Simulation summary

According to PBEsol, BVO4 (I-4) (under uniaxial strain of +0.8% in the [110] direction) has a mean transverse strain of -0.023 %.